Computed values

At the PW91 level, ZrHf₂TiO₈ (space group Pm, #6) (remark: doubtful: it includes the strain energy of another functional's geometry) shows a formation energy referenced to the Pm phases of ZrTi₃O₈ and ZrHf₃O₈ of 5.891 meV per atom.